bilayer of WSSe (S-W-Se from the bottom) over WSSe (Se-W-S from the bottom) along the sliding path from AbA BcB to AbA CaC, out-of-plane pressure of 8 GPa, stacking labeled bottom to top, anions in uppercase by DFT (LDA) (remark: not checked against measurements) -> FK-model line energy of a shear stacking boundary 2.053 eV/nm, tensile domain wall energy γ<sub>DW</sub> from the Frenkel-Kontorova model 3.222 eV/nm, width of a tensile stacking boundary according to the Frenkel-Kontorova model 3.17 nm
antiparallel bilayer of CdI<sub>2</sub>-type PbCl<sub>2</sub> sliding from AbC AcB to AbC BaC stacking, site order: bottom to top, uppercase = anion by optB86b-vdW (remark: not checked against measurements) -> FK-model line energy of a shear stacking boundary 0.436 eV/nm, tensile domain wall energy γ<sub>DW</sub> from the Frenkel-Kontorova model 0.716 eV/nm, width of a tensile stacking boundary according to the Frenkel-Kontorova model 3.08 nm
a bilayer of H-WSeTe (Te-W-Se from the bottom) on H-WSeTe (Se-W-Te from the bottom) sliding from AbA BcB to AbA CaC stacking, sites lettered from the bottom, anions in capitals by r²SCAN+rVV10 (remark: not checked against measurements) -> FK-model line energy of a shear stacking boundary 0.847 eV/nm, tensile domain wall energy γ<sub>DW</sub> from the Frenkel-Kontorova model 1.316 eV/nm, width of a tensile stacking boundary according to the Frenkel-Kontorova model 7.06 nm
bilayer In<sub>2</sub>Te<sub>3</sub> in the α-In<sub>2</sub>Se<sub>3</sub> structure, fourfold sides facing inward, on the sliding path from AcBbA BcCaB to AcBbA CaAbC stacking, site order: bottom to top, uppercase = anion by DFT (LDA) (remark: not checked against measurements; a layer's own planes slip at some shifts, so it may keep its form only by symmetry) -> FK-model line energy of a shear stacking boundary 0.674 eV/nm, tensile domain wall energy γ<sub>DW</sub> from the Frenkel-Kontorova model 1.268 eV/nm, width of a tensile stacking boundary according to the Frenkel-Kontorova model 5.46 nm
bilayer of PtSSe (S-Pt-Se from the bottom) on PtSSe (Se-Pt-S from the bottom) sliding from AcB CaB to AcB AbC stacking, site order: bottom to top, uppercase = anion by rev-vdW-DF2 (remark: not checked against measurements; sensitive to the choice of valence shells) -> FK-model line energy of a shear stacking boundary 0.935 eV/nm, tensile domain wall energy γ<sub>DW</sub> from the Frenkel-Kontorova model 1.549 eV/nm, width of a tensile stacking boundary according to the Frenkel-Kontorova model 4.53 nm
bilayer of MoSSe (Se-Mo-S from the bottom) over MoSSe (S-Mo-Se from the bottom) along the sliding path from AbA BcB to AbA CaC, out-of-plane pressure of 4 GPa, stacking labeled bottom to top, anions in uppercase by r²SCAN+rVV10 (remark: not checked against measurements) -> FK-model line energy of a shear stacking boundary 1.367 eV/nm, tensile domain wall energy γ<sub>DW</sub> from the Frenkel-Kontorova model 2.215 eV/nm, width of a tensile stacking boundary according to the Frenkel-Kontorova model 4.31 nm
bilayer of WSiGeN4 (N-Si-N-W-N-Ge-N from the bottom) on WSiGeN4 (N-Ge-N-W-N-Si-N from the bottom) sliding from AbBcBbA BcCaCcB to AbBcBbA CaAbAaC stacking, site order: bottom to top, uppercase = anion by rev-vdW-DF2 (remark: not checked against measurements) -> FK-model line energy of a shear stacking boundary 1.585 eV/nm, tensile domain wall energy γ<sub>DW</sub> from the Frenkel-Kontorova model 2.658 eV/nm, width of a tensile stacking boundary according to the Frenkel-Kontorova model 11.45 nm